{"compound": "Zr2TaMn", "space_group": "P4mm", "method": "r²SCAN", "magnetic moment per atom [μ_B/atom]": 0.00}